At the PET-MAD (a learned potential) level, O₂ on Os(0001) with 3/4 ML O* shows a O2 dissociation barrier of 0.00 eV and a O2 dissociative adsorption energy of -4.69 eV.
According to HSE06 (VASP), O₂ on a single rhodium adlayer on the (111) face of iridium with 1/2 of a monolayer of chemisorbed oxygen has a O2 dissociation barrier of 0.46 eV, a O2 dissociative adsorption energy of -2.09 eV and a work function before O2 arrives of 6.62 eV.
At the HSE06 (VASP) level, O2 on Nb(110), with oxygen at 3/4 ML shows a O2 dissociation barrier of 0.031 eV, a O2 dissociative adsorption energy of -7.14 eV and a work function before O2 arrives of 5.45 eV.
At the PET-MAD (a learned potential) level, O₂ on strained Tc(0001) (ε = -4.5%) with 3/4 ML O* shows a O2 dissociation barrier of 0.00 eV and a O2 dissociative adsorption energy of -7.49 eV.